Simulation summary

When the reaction [CHO2]* + MoO2Cl2 → Cl* + [CHO2]MoO2Cl* at a full inhibitor layer of HCOOH (bound by HCOOH + OH* → CHO2* + H2O; 4.5 per nm²), less one molecule per cell, on a-Al$_{2}$O$_{3}$ slab with 7.2 surface OH per nm² (1.11 nm² cell) is calculated with r2SCAN+rVV10 (remark: one patch of a glass that a learned potential made; other bonds change too; the slab has a lower form), the Bader charge of the reacting Al atom at the transition state is 2.59 e, the Bader charge of the reacting O atom at the transition state is -1.33 e, the Bader charge of the reacting Mo atom at the transition state is 2.54 e and the Bader charge of the reacting Cl atom at the transition state is -0.78 e. We ran r2SCAN+rVV10 on the etch step Br2(g) → Br (on 1 Al and 1 N) + Br (on 1 Al) (Br2 breaking its Br-Br bond) on bare AlN(10-10) (0.93 nm² cell) (remark: charges from the smooth valence density) and found that its Bader charge of the reacting Al atom at the transition state is 2.38 e and its Bader charge of the reacting N atom at the transition state is -1.94 e. We ran r2SCAN+rVV10 on the ligand transfer F* + SiHCl(CH3)2 → H* + SiFCl(CH3)2, which hands H to the added Al atom (originally bonded to 5 F) on AlF$_{3}$/α-AlF$_{3}$(01$\bar{1}$2) with one AlF$_{3}$ unit added (1.92 nm² cell) and found that its Bader charge of the reacting Al atom at the transition state is 2.61 e, its Bader charge of the reacting F atom at the transition state is -0.91 e, its Bader charge of the reacting Si atom at the transition state is 2.99 e and its Bader charge of the reacting H atom at the transition state is -0.74 e. We ran r2SCAN+rVV10 on the reaction O-AlCl2* + H → O-AlCl* + HCl (ligand's removal by a hydrogen atom; following O-H* + AlCl3 → O-AlCl2* + HCl; the grafted Al is bonded to one O and one OH of the surface) on α-cristobalite SiO$_{2}$(101) with 4.9 Q3 silanols (single Si-OH) per nm² (1.63 nm² cell) and found that its Bader charge of the reacting Al atom at the transition state is 2.18 e, its Bader charge of the reacting Cl atom at the transition state is -0.55 e and its Bader charge of the reacting H atom at the transition state is 0.13 e.